F-doped amorphous Ga-Zn-O (one F_O, Ga:Zn = 1:5), charge -1, as a fluoride ion, with two electrons trapped near it, with F bonded to Zn at 2.00 Å, Zn at 2.06 Å by r2SCAN (remark: a learned potential made the glass; the ion has left its site, so it's more like an interstitial near a neutral vacancy) -> harmonic wavenumber of the highest localised defect vibration (host immobilised) 378 cm^-1, atoms-in-molecules (AIM) charge on that fluorine atom -0.80 e